crystal & functional & remark & result \\
\hline
R-3c Ti2O3(0001) on P63/mmc MoSe2(0001) & r2SCAN+rVV10 with HSE06 band edges & this method failed a lab check: a barrier's change between two metals on one substrate & electron barrier height 0.42 eV; hole barrier height 0.98 eV \\
amorphous Hf0.8Sr0.2O1.8 on 4H-SiC & r2SCAN with hybrid band edges & a learned potential made the glass; this method failed a lab check: barrier for electrons & CBO (Hf$_{0.8}$Sr$_{0.2}$O$_{1.8}$ relative to 4H-SiC) 0.887 eV \\
W2B on AlN(000-1) & r2SCAN with HSE06 band edges & this method failed its lab check & electron barrier height 2.13 eV; hole barrier height 3.48 eV \\
Fm$\bar{3}$m Co(100)/Pm$\bar{3}$m SrTiO$_{3}$(100) interface & r2SCAN+rVV10 with HSE06 band edges & this method failed a lab check: a barrier's change between two metals on one substrate & electron barrier height 0.42 eV; hole barrier height 2.91 eV \\